DFT results

We ran DFT (LDA) on AuAlGa [F-43m] and found that its E_f is -0.40 eV/atom.